Computed values

| formula | symmetry | case | functional | remark | result | measured |
|---|---|---|---|---|---|---|
| ZrTiTe4 | P2/m | Mg substituting for Ti, 1 in 4 | HSE06 | - | N(E) within ~0.4 eV of EF 0.234 states/eV per atom | - |
| Pd2W | Immm, no. 71 | neutral V(W), 27-atom cell | PBEsol | - | N(E) within ~0.4 eV of EF 0.629 states/eV per atom | - |
| Ag2PtY | I4/mmm, no. 139 | neutral Pt(Y), 36-atom cell | MS1 | - | N(E) within ~0.4 eV of EF 0.384 states/eV per atom | - |
| BiSnAg4 | F-43m, no. 216 | - | HLE17 | - | N(E) within ~0.4 eV of EF 0.348 states/eV per atom | - |
| V6MnCo | P4/mmm | Ni substituting for Co, 1 in 4 | HSE06 | - | N(E) within ~0.4 eV of EF 0.606 states/eV per atom | - |
| Mo2WTaN4 | C2, no. 5 | neutral C(i), 24-atom cell | r²SCAN | - | N(E) within ~0.4 eV of EF 0.388 states/eV per atom | - |
| Rh6MgSiAs3 | P-6m2, no. 187 | neutral Si(As), 33-atom cell | HSE03 | - | N(E) within ~0.4 eV of EF 0.337 states/eV per atom | - |
| orthorhombic perovskite VLaO3 | - | - | PBEsol | not the ground state | N(E) within ~0.4 eV of EF 0.497 states/eV per atom; spin polarisation near the Fermi level 83.77 %; largest atomic spin magnetic moment 1.493 μB | ordered moment = 1.2 μB (for V) |
| HfNb4MoN6 | R3 | W substituting for Hf, 1 in 4 | r²SCAN | - | N(E) within ~0.4 eV of EF 0.145 states/eV per atom | - |
| Au6Ag2Rh | Immm, no. 71 | - | r²SCAN | - | N(E) within ~0.4 eV of EF 0.498 states/eV per atom; formation energy referenced to the I4/mmm phases of RhAu8 and RhAg8 -46.05 meV/atom | - |
| VTi3C2P2 | P3m1, no. 156 | neutral antisite vanadium on the Ti sublattice (site 3 of 3), 32-atom cell | HSE06 | - | N(E) within ~0.4 eV of EF 0.304 states/eV per atom | - |
| Cr2Ir | Fd-3m | neutral Ir vacancy, 24-atom cell | vdW-DF-cx+U | - | N(E) within ~0.4 eV of EF 0.741 states/eV per atom | - |